First-principles data

formula  space group  method  ΔH<sub>f</sub> [eV atom⁻¹]
BaZnOS  P3m1  r²SCAN+rVV10  -2.03
SrHfN<sub>2</sub>  P4/nmm, No. 129  GGA-PBEsol  -1.48